Compound  Space group  System  Functional  Remark  Result
TmNiGe  P63/mmc  -  HSE06  -  calculated E_g 0.00 eV
rhombohedral Ba4O3  R-3m, #166  at p = 1 GPa  r²SCAN  -  V/N 25.6 Å^3/atom
triclinic manganese(II) hexafluorotitanate  P-1, #2  (010) in-plane biaxial strain of -3%, no out-of-plane cell relaxation  GW (G0W0@r²SCAN)  -  calculated E_g 4.32 eV
trigonal Ba2Li6In  P-3m1, #164  +1.5% strain applied along the [0001] axis  r²SCAN+D3(BJ)-ATM  -  V/N 28.7 Å^3/atom
B2Al3AsSb4  Cm  -  PET-OMat-S+D3(BJ) (machine-learned potential)  -  lowest zone-centre optic mode frequency (negative when imaginary) 46.01 cm-1
cubic MnTl12  Im-3, #204  -  PBEsol  -  optical reflectance for 589 nm light 79.02 %; refractive index at 589 nm 1.932; imaginary refractive index (589 nm) 5.314; refractive index at 193 nm 0.518; imaginary refractive index (193 nm) 1.726
Ba2Y2Sn2O  I4/mmm  -  rMS-RPBEl  -  V/N 31.0 Å^3/atom
cubic IrAu3  Pm-3m, #221  -  SOGGA  -  compression modulus 228 GPa
tetragonal SrFeAlSe4  P4/nbm, #125  at p = 3 GPa  PBEsol  -  change in cell volume -7.582 %
orthorhombic Ti5In3  Cmmm, #65  -  PBEsol  -  average DOS within approximately ±0.2 eV of the Fermi level 1.213 states/eV per atom; Voigt–Reuss–Hill shear modulus 46.67 GPa; E_Hill 122.8 GPa; Poisson's ratio (Hill) 0.315; polycrystalline longitudinal sound velocity 5.072 km/s; transverse elastic wave velocity in the polycrystal 2.636 km/s
B2 scandium antimonide  -  -  r²SCAN  doubtful  mean carrier speed at the Fermi energy 2.999 10⁵ m/s
Y2Mn2Ga2Si  C2/m  -  PET-OMat-S (machine-learned potential)  -  ΔH_f -0.37 eV/atom
argyrodite Li6PO5Br  -  (001) in-plane biaxial strain of +1.5%, no out-of-plane cell relaxation  PBEsol  -  m_e* 0.53 m0
orthorhombic BaRu2Ge2  Fddd, #70  at p = 6 GPa  PBEsol  -  calculated E_g 0.00 eV
trigonal Cd2NiO3  P-3m1, #164  -  PBEsol+DMFT  -  largest paramagnetic-state d-shell local moment at long times 1.884 μ_B; highest instantaneous on-site magnetic moment of the d electrons 1.916 μ_B
trigonal SnPt4S3Se7  P3m1, #156  -1.5% biaxial strain parallel to (0001)  r²SCAN+D3(BJ)  -  V/N 21.1 Å^3/atom
rhombohedral RuCo2Si4  R-3m, #166  -  PBEsol  -  ΔH_f -0.44 eV/atom
orthorhombic GaY3N4  Imm2, #44  -  HSE06  -  V/N 15.8 Å^3/atom
rhombohedral Ca2TiBiO6  R3, #146  -  r²SCAN  -  ΔH_f -2.67 eV/atom
VRuCoPt  Pmmm  -  PBEsol  without LO-TO splitting  highest phonon wavenumber at q = 0 (without LO–TO splitting) 251 cm-1
monoclinic Ca2Pd6Ga  C2/m, #12  -1% strain applied along the [100] axis  r²SCAN+rVV10  -  calculated E_g 0.00 eV
rhombohedral GdAlH6  R-3m, #166  -  PBEsol  -  V/N 8.4 Å^3/atom
orthorhombic BaFeCoP2  F222, #22  -  SevenNet-l3i5 (machine-learned potential)  -  V/N 18.0 Å^3/atom
Nb3Ru6AlNi2  Immm  -  MACE-MPA-0 (machine-learned potential)  -  V/N 14.5 Å^3/atom